Simulation summary

Formula & Space group & Theory & Birefringence δ & Refractive index n \\
\hline
K2Ni3Te4 & Fmmm & r2SCAN, of the electrons alone, at long wavelengths & 0.348 & 3.157 \\